GaAl₆BP₈ (space group P-42m)
functional: PBE
length of lattice vector a: 5.389 Å
c-axis lattice parameter: 10.78 Å

Pb₃ZrTi₂O₉ (space group Pm)
functional: PBEsol
length of lattice vector a: 5.797 Å
b: 3.960 Å
c-axis lattice parameter: 8.938 Å

fluorite-type Al₂Cu (space group Fm-3m)
functional: PBEsol
length of lattice vector a: 5.738 Å
density: 4.131 g/cc
mean nearest-neighbor separation: 2.485 Å
shortest interatomic contact: 2.485 Å
observed: Al2Cu (I4/mcm): density = 4.35 g/cm³

calcium digermanide (space group P-3m1), cadmium-for-calcium substitution (Cd_Ca), sublattice concentration 1/9
functional: PBE
length of lattice vector a: 4.025 Å
c-axis lattice parameter: 5.067 Å
average distance from the dopant site to its 6 nearest neighbors: 3.067 Å
change in cell volume per atom: -0.338 %